RPBE ΔSCF on r2SCAN+rVV10 geometries gives a surface Ru atom (bonded to 9 Ru, and to Al of the adsorbate; level with the adsorbate-free surface's top heavy atom) beside the adsorbed product of the step AlMe3 → AlMe2* + Me* on clean Ru(0001) (surface coverage 0.99 nm⁻²) (remark: its lab check passed, but had no case like this; the product may have lower forms) a core-level Ru 3d5/2 binding energy (from the Fermi level, calibrated to one measured line) of 279.55 eV and a core-level Ru 3d5/2 binding-energy shift (relative to the substrate's own line) of -0.45 eV.
PBEsol ΔSCF on r2SCAN+rVV10 geometries gives a surface Ru atom (bonded to 6 Al and 4 Ru, and to C of the adsorbate; 0.1 Å above the adsorbate-free surface's top heavy atom; one of 2 alike) beside reacted InMe3 (split into CH3In (on Al and Ru) and 2 × CH3 (on Al and Ru)) on clean RuAl(110) (surface coverage 1.00 nm⁻²) (remark: its lab check passed, but had no case like this; its calibration, in a metal, may not carry over; other products may be lower) a core-level Ru 3d5/2 binding energy (from the Fermi level, calibrated to one measured line) of 278.80 eV.